Simulation summary

compound & system & functional & remark & ¹¹⁵In nuclear quadrupole coupling constant (C_Q) [MHz] & EFG asymmetry parameter η \\
\hline
amorphous InGaZnO4 (cooled at 3 K/ps) & In atom (with a share of the trapped electrons; neighbours O at 2.11, 2.21 and 2.39 Å; nearest metal Ga at 2.97 Å; 1.5 Å from the defect) at an O vacancy (charge 0; the missing O was bonded to 1 In, 1 Ga and 2 Zn; nearest metals In at 1.5 Å, Ga at 1.8 Å, Zn at 2.2 Å, Zn at 2.7 Å and Ga at 3.5 Å) & LAK on r2SCAN geometries & such values missed their lab check, which had only other elements; a learned potential made the glass; includes a lasting rearrangement of the glass & -482 & 0.42 \\